Calculated properties

Cl-covered Al(110) at a coverage of 6.7 Cl atoms/nm², starting from the clean surface, 0.90 nm^2 surface supercell
functional: r2SCAN+rVV10
remark: from a provisional projection
initial-state average ICOHP of the back bonds to Al left unbroken, for surface Al that gains 1 added Cl neighbours: -2.21 eV
mean ICOHP of the intact Al–Al back bonds after modification, for surface Al bonded to 1 added Cl: -2.08 eV

initially clean RuAl(110) after adsorption of 1.0 O atoms per nm², 1.00 nm^2 surface supercell
functional: r2SCAN+rVV10
remark: from a provisional projection; r2SCAN+rVV10's magnetism here may be an artefact
initial-state average ICOHP of the back bonds to Al left unbroken, for surface Ru that gains 1 added O neighbors: -1.94 eV
final-state average ICOHP of the unbroken back bonds to Al of surface Ru atoms having 1 added O neighbors: -1.68 eV

structurally rearranged fluorine-bearing amorphous Al2O3 that has adsorbed 5.4 HF molecules per square nanometer, 1.11 nm^2 surface supercell
functional: r2SCAN+rVV10
remark: a rebuilt layer, which a real surface needn't reach; from a provisional projection; one patch of a glass that a learned potential made
initial-state average ICOHP of the back bonds to Al left unbroken, for surface O that gains 1 added H neighbors: -6.03 eV
final-state average ICOHP of the unbroken back bonds to Al of surface O atoms having 1 added H neighbors: -5.64 eV